Within DFT (PBEsol), InAlGa2S6 (Cm) (+0.75% uniaxial strain along [010]) (remark: doubtful) is found to have a harmonic average of the effective mass of holes over crystal directions of 0.935 m0.

ordered RuCl1.5I1.5 (Amm2) was studied in rev-vdW-DF2, where its near-Fermi-level density of states (DOS, window half-width ≈ 0.2 eV) equals 0.703 states/eV per atom.